With r²SCAN, we obtain for orthorhombic NaAg<sub>3</sub>O<sub>2</sub> (Ibam) (at 300 kelvin) a median group velocity v<sub>g</sub> of the heat carriers in the most thermally resistive direction of 0.89 km/s and a median lifetime of heat-carrying phonons along the direction of lowest thermal conductivity of 6.4 ps.
Calculations on NiTe2 (Pa-3) with r²SCAN (remark: without LO-TO splitting) yield a highest-frequency Γ mode without LO–TO splitting of 176 1/cm.
Calculations on holes in Li3BN2 (P42/mnm) with r2SCAN with spin–orbit coupling yield a Seebeck coefficient (1e+18 cm⁻³ doping, 900 K) of 786 μV K⁻¹, a Seebeck coefficient (1e+19 cm⁻³ doping, 900 K) of 588 μV K⁻¹, a Seebeck coefficient (1e+20 cm⁻³ doping, 900 K) of 390 μV K⁻¹ and a Seebeck coefficient (1e+21 cm⁻³ doping, 900 K) of 194 μV K⁻¹.
Calculations on cubic Ni<sub>7</sub>Pt (Fm-3m) with r²SCAN yield a largest phonon frequency in the Brillouin zone of 298 1/cm, a centroid of the phonon DOS of 193 1/cm, a Debye temperature from the mean phonon frequency of 371 K, a widest phononic band gap of 0 1/cm, an E<sub>ZPE</sub> of 35.9 meV per atom and a c<sub>V</sub>(298 K) of 0.305 J/g·K.